Task: estimate the DFT (r2SCAN) result for O4 Sn1 Zr1 in C2/c, monoclinic.
Answer: shortest Sn–O bond length 1.99 Å and shortest Zr–O bond length 2.10 Å

Q: What does r2SCAN+U+rVV10 give for H10 Ni1 O16 P4 in P-1, triclinic?
A: The shortest H–O bond length is 0.98 Å, the shortest P–O bond length is 1.51 Å and the shortest Ni–O bond length is 2.04 Å.

Task: estimate the r2SCAN+rVV10 result for Sb5 Sn1 Y6 in C2/m, monoclinic.
Answer: shortest Y–Sb bond length 3.09 Å and shortest Y–Sn bond length 3.09 Å

Task: estimate the DFT (r2SCAN) result for La2Pd8B in Amm2.
Answer: shortest Pd–B bond length 2.04 Å, nearest-neighbour spacing d(Pd–Pd) 2.66 Å and shortest La–Pd bond length 2.94 Å

Q: What does DFT (r2SCAN) give for magnesium carbonate in P321, trigonal?
A: The shortest C–O bond length is 1.28 Å and the shortest Mg–O bond length is 2.10 Å.

Task: estimate the DFT (r2SCAN) result for Ba7 Pd4 Pt1 in Cm, monoclinic.
Answer: shortest Ba–Pt bond length 3.11 Å and shortest Ba–Pd bond length 3.14 Å

Task: estimate the r2SCAN+rVV10 result for Cu1 P2 Se6 in C2/c, monoclinic.
Answer: shortest P–Se bond length 2.17 Å and shortest Cu–Se bond length 2.37 Å

Task: estimate the DFT (r2SCAN) result for CrMn3Ga2C2 in P3m1.
Answer: shortest Cr–C bond length 1.98 Å, shortest Mn–C bond length 1.98 Å, shortest Cr–Ga bond length 2.65 Å and shortest Mn–Ga bond length 2.65 Å

Task: estimate the DFT (r2SCAN) result for Ag1 Al11 Mg17 in Cm, monoclinic.
Answer: shortest Ag–Al bond length 2.64 Å, nearest-neighbour spacing d(Al–Al) 2.66 Å, shortest Mg–Ag bond length 2.83 Å, shortest Mg–Al bond length 2.87 Å and nearest-neighbour spacing d(Mg–Mg) 3.01 Å

Task: estimate the r2SCAN+rVV10 result for C12H16CaK2N12O16 in C2/m, monoclinic.
Answer: shortest O–H bond length 0.98 Å, shortest N–H bond length 1.03 Å, shortest C–O bond length 1.22 Å, shortest C–N bond length 1.35 Å, shortest Ca–O bond length 2.36 Å and shortest K–O bond length 2.81 Å

Task: estimate the r2SCAN+rVV10 result for Ga1 I3 Li1 Rb1 in P21/m, monoclinic.
Answer: shortest Li–I bond length 2.70 Å, shortest Ga–I bond length 3.08 Å and shortest Rb–I bond length 3.62 Å

Task: estimate the DFT (r2SCAN) result for Ga4 Ru3 Sc1 in Pmma, orthorhombic.
Answer: shortest Ru–Ga bond length 2.56 Å and shortest Sc–Ga bond length 2.76 Å